Calculated properties

Si3N4 (P63/m, hexagonal), β-Si3N4 structure, uniaxial strain perpendicular to (0001), in-plane lattice parameters fixed | r²SCAN | d(Si–N) of the most stretched bond at tensile strain ε = 15%: 1.894 Å | d(Si–N) of the most stretched bond at tensile strain ε = 18%: 1.930 Å | d(Si–N) of the most stretched bond at tensile strain ε = 21%: 1.968 Å | d(Si–N) of the most stretched bond at tensile strain ε = 24%: 2.006 Å | d(Si–N) of the most stretched bond at tensile strain ε = 27%: 2.044 Å | d(Si–N) of the most stretched bond at tensile strain ε = 30%: 2.084 Å